First-principles data

Compound & Symmetry & Functional & Remark & Energy of formation [eV per atom] & expt. \\
\hline
Mg4CaO5 & Immm & SevenNet-l3i5+D3(BJ) (machine-learned potential) & - & -2.82 & - \\
WSiC$_2$ & No. 160 & RPBE & - & 0.26 & - \\
SnGeHf$_2$O$_8$ & No. 35 & r²SCAN & doubtful: it includes the strain energy of another functional's geometry & -2.83 & - \\
MoSi$_3$C$_4$ & No. 156 & WC & doubtful: it includes the strain energy of another functional's geometry & 0.05 & - \\
lead cadmium sulfide (PbCd$_6$S$_7$) & No. 160 & PET-OMat-S (machine-learned potential) & - & -0.60 & - \\
Be$_3$NBi & No. 47 & LAK & doubtful: it includes the strain energy of another functional's geometry & 0.23 & - \\
CdO & Fm-3m & AM05 & - & -1.12 & formation enthalpy = -258.4 kJ/mol (cubic, 298 K) \\
barium yttrium bismuth oxide (Ba$_2$YBiO$_6$) & No. 123 & GGA-PBEsol & - & -2.44 & - \\